First-principles data

When a Ga atom (bonded to 4 O; 2.46 Å from the defect) at interstitial H (charge -1; as a hydroxyl; nearest metals Ga at 2.5 Å, Ga at 2.7 Å, In at 2.8 Å, Ga at 3.2 Å and Zn at 3.2 Å) in InGaZnO₄ in the amorphous state is calculated with DFT (r2SCAN) (remark: not checked against measurements; a learned potential made the glass; it may ionize in a larger cell; metals trap two of the electrons, and in HSE06 such forms are almost never as stable as charge +1; includes a lasting rearrangement of the glass; without the cell's charged background, about 0.2 eV higher per unit of positive charge; with the core hole its sign may differ), the initial-state Ga 1s core-level binding energy shift relative to the Ga average in the defect-free film is 0.16 eV and the initial-state Ga 1s core-level binding energy shift relative to the same atom in the defect-free structure is 0.18 eV.